Compound; Space group; Case; Theory; Result
β-HgS; F-43m; N on S's site, in the growth that favours it most; r2SCAN+rVV10 with HSE06 band edges; "formation energy at the VBM for charge state +3 3.19 eV; formation energy at the VBM for charge state +2 3.44 eV"
Zn₄Te₃Se; P4̄3m; cobalt incorporated on the zinc sublattice, under the most favorable growth conditions for the defect; r2SCAN+rVV10 with HSE06 band edges; "formation energy at the VBM for charge state +1 0.92 eV; formation energy at the VBM for charge state 0 0.40 eV; formation energy at the VBM for charge state -1 1.81 eV"